w-AlN, O_N-Ti_Al complex, charge -1, spin 3/2, about C1 symmetry, nucleus: Al with 4 N at 1.87 to 1.90 Å, 5.3 Å from the atom with the most spin | DD-PBE0 on HSE06 geometries | ²⁷Al C_Q: 2.57 MHz | N↑ − N↓ in the atom's Voronoi cell: 0.009 electrons
alpha-Al2O3, C_O-Si_Al complex, charge +2, spin 1/2, about C1 symmetry, nucleus: Al with 6 O at 1.83 to 2.01 Å, 2.95 Å from the atom with the most spin | HSE06 | ²⁷Al C_Q: 5.78 MHz | EFG asymmetry (V_xx − V_yy)/V_zz: 0.54 | N↑ − N↓ in the atom's Voronoi cell: 0.006 electrons | l = 0 projected spin population in the atom's PAW sphere: 0.002 electrons | net p-electron spin within the atom's projector augmented-wave sphere: 0.003 electrons | d-orbital spin population in the atom's PAW sphere: 0.001 electrons